- CuFeO5As [C2/c]: r²SCAN bulk modulus 124 GPa
- Nb4MnTe4 [Ibam]: r²SCAN+rVV10 bulk modulus 30 GPa
- VSrO3 [R-3m]: r²SCAN bulk modulus 162 GPa
- NiN2O2F4 [C2/m]: r²SCAN+rVV10 bulk modulus 43 GPa
- RuTi2Sr2N5 [Immm]: r²SCAN bulk modulus 165 GPa
- MoCu3La4O12 [P63/mmc]: r²SCAN+U bulk modulus 117 GPa
- Mo3FeS8 [Pm]: r²SCAN bulk modulus 37 GPa
- Be4IrHf [F-43m]: r²SCAN bulk modulus 183 GPa
- Ag2ZnI4 [I-4]: r²SCAN bulk modulus 17 GPa
- lithium indium ditelluride [Pna21]: r²SCAN+rVV10 bulk modulus 27 GPa
- SbB2O3F3 [P1]: r²SCAN+rVV10 bulk modulus 39 GPa
- PoTe2 [P-3m1]: r²SCAN+D4 bulk modulus 23 GPa
- Sc3S4 [C2/m]: r²SCAN bulk modulus 70 GPa
- Rh3Mn3Si2B [P-62m]: r²SCAN bulk modulus 177 GPa
- ZnFe3Nb2 [P63/mmc]: r²SCAN+rVV10 bulk modulus 173 GPa
- CoZnO2 [P-4m2]: r²SCAN+U bulk modulus 147 GPa